{"compound": "Tl₂Ga₂Se₃Te", "space_group": "P3m1, trigonal", "system": "+2.4% uniaxial strain parallel to [112̄0]", "method": "PBE+D3(BJ)", "V/N [Å3/atom]": 29}
{"compound": "LaYSc₂O₆", "space_group": "P6̄m2, hexagonal", "system": "+2% uniaxial strain parallel to [11̄00]", "method": "PBE", "mean strain normal to the load axis [%]": -0.676}